Computed values

formula	symmetry	system	functional	remark	result	experimental value
KAlSiO4	I-4	-	SevenNet-0+D3(BJ) (machine-learned potential)	-	E_form -2.9 eV atom⁻¹	KAlSiO4 (kalsilite, P63): formation enthalpy = -2114.5 kJ/mol (298 K)
LiLu2RuO6	P2_1/c	uniaxial strain ε = -1.6% along [010]	PET-OMat-S (machine-learned potential)	without LO-TO splitting	highest phonon wavenumber at q = 0 (without LO–TO splitting) 663 cm-1	-
MgNi3S4	P-43m	-	HSE06	-	E_form -0.2 eV atom⁻¹	-
TiMnRhSi	F-43m	-	LDA	-	polycrystalline Poisson's ratio ν (Hill average) 0.292; polycrystalline longitudinal elastic wave velocity vl 7.299 km s⁻¹; polycrystalline transverse sound velocity 3.957 km s⁻¹; θD from the mean sound velocity 571.8 K	-
Ba3HfTi2P6	C2/m	-	PET-MAD-S 1.6 (machine-learned potential)	-	E_form -1.2 eV atom⁻¹	-
Ba2CaWO6 (barium calcium tungstate)	C2/m	uniaxial strain ε = +2% along [001]	PBEsol	-	static dielectric constant κ 28	-
SnGe3S4	Pm	(001)-plane biaxial strain: +1.2%	rVV10	-	volume per atom 23 A^3/atom	-
CaGa2SiP3N	Cm	-	r2SCAN+D4	doubtful	ε∞ (isotropic average) 9.526; static refractive index n(0) averaged over directions 3.086	-